Calculated properties

Mo4K3O12 in R-3, No. 148
functional: r2SCAN+U
net magnetization: 0.00 μB/atom

Ni7Pr in C2/m, No. 12
functional: DFT-r2SCAN
crystal density: 8.74 g/cm3
ΔE vs. competing phases: 66 meV/atom
DOS(EF): 0.93 per eV per atom

Ti4B2O11 in P2/c, No. 13
functional: DFT-HSE06
computed Eg (direct): 3.76 eV

Sn4HfCa23O32 in Amm2, No. 38
functional: r2SCANh
enthalpy of formation: -2.95 eV/atom

ZnOs3Sm2 in P6_3/mmc, No. 194
functional: DFT-r2SCAN
crystal density: 14.08 g/cm3
ΔE vs. competing phases: 52 meV/atom
DOS(EF): 0.73 per eV per atom

AlBe3N3 in R3m, No. 160
functional: DFT-HSE06
computed Eg (direct): 6.46 eV

LiSbO2 in C2/c, No. 15
functional: DFT-r2SCAN
computed electronic band gap: 2.60 eV

Cd2SiAs2Br2 in P-4m2, (001) surface
functional: r2SCAN+rVV10
surface energy: 0.11 J/m^2

CoGe2 (cobalt digermanide) in Fm-3m, No. 225, (331) facet, treated as non-magnetic
functional: DFT-r2SCAN
E_vac − EF: 4.74 eV

CoRuP2 in P21/m, temperature: 1600
functional: PET-MAD, by classical dynamics at 300 K
linear thermal expansion coefficient at 300 K from molecular dynamics with a universal interatomic potential: 13.0 ×10⁻⁶ K⁻¹

Ag2Ge5O8 in P2_1/c, No. 14
functional: DFT-r2SCAN
crystal density: 6.34 g/cm3
E_coh: 4.55 eV/atom
DOS(EF): 0.055 per eV per atom

rock-salt TaC in Fm-3m, face: (1 1 1), rich: C
functional: DFT-r2SCAN
surface energy of the most stable (111) termination in the C-rich limit: 3.31 J/m^2
work function of the most stable (111) termination in the C-rich limit: 4.86 eV

Mo3OTe3 in R-3, No. 148
functional: DFT-r2SCAN
net magnetization: 0.14 μB/atom

Pt11Ge6 in Amm2, No. 38
functional: DFT-r2SCAN
shear modulus of elasticity: 36 GPa
modulus of elasticity in tension: 101 GPa

LiTa4Se8 in C2/m
functional: r2SCAN+rVV10
mean atomic volume: 21.0 A^3/atom

ReMgCN in P6_3mc, No. 186, (10-13) facet
functional: r2SCAN+rVV10
remark: may be polar
surface energy: 2.86 J/m^2

GdSiPN4 in I-4, No. 82, (213) facet
functional: DFT-r2SCAN
remark: may be polar
surface energy: 2.02 J/m^2

Ruddlesden-Popper strontium orthotitanate in I4/mmm, No. 139
functional: r2SCAN's harmonic phonons, and in part a learned potential's expansion of a structure that it relaxed and DFT didn't
band gap shift due to zero-point motion, with phonons from r2SCAN: -450 meV
band gap renormalization at 300 K relative to the static lattice (r2SCAN phonons): -477 meV
temperature coefficient of the bandgap dE_g/dT around 300 K using r2SCAN phonons: -0.268 meV/K

HfZr2Ge in P42/n, (211) surface
functional: DFT-PBEsol
E_vac − EF: 4.09 eV

LuCdAsSe in Pnma
functional: r2SCAN+rVV10
computed Eg (direct): 1.43 eV

InNi2Nd2 in I4_1/amd, No. 141, (001) facet
functional: DFT-r2SCAN
molecular N2 adsorption energy (DFT, r2SCAN): -1.39 eV

W4V8Hf7PtO48 in P1, No. 1, (010) facet, on: cation
functional: DFT-r2SCAN
CO adsorption energy (ΔE_ads) at a cationic metal or metalloid center: -1.94 eV

Ca3SiO in Pnma, No. 62, (001) facet
functional: DFT-r2SCAN
surface energy: 0.84 J/m^2

AuNi3N in P6_3/mmc, No. 194
functional: DFT-r2SCAN
net magnetization: 0.00 μB/atom

Ac3SbAsN in P2_1/c, No. 14
functional: r2SCAN+rVV10
net magnetization: 0.00 μB/atom

SiTe2 in Ibam
functional: r2SCAN+rVV10
enthalpy of formation: -0.05 eV/atom

Sr2Ta2O7 (strontium pyrotantalate) in Cmc2_1, No. 36
functional: DFT-r2SCAN
crystal density: 7.00 g/cm3
ΔE vs. competing phases: -11 meV/atom
E_coh: 6.91 eV/atom

RbMnAs in P4/nmm
functional: r2SCAN+rVV10
net magnetization: 0.00 μB/atom

Al4NiFe5 in R3m, No. 160, (10-17) facet
functional: DFT-r2SCAN
surface energy: 2.04 J/m^2

InTlCl2 in P2_13, No. 198, (201) facet
functional: r2SCAN+rVV10
surface energy: 0.25 J/m^2

HfNiLi4O6 in C2, No. 5
functional: DFT-HSE06
computed Eg (direct): 3.13 eV

NiFe2O4 (nickel ferrite) in P4_122, No. 91, (110) facet
functional: DFT-r2SCAN
surface energy: 1.46 J/m^2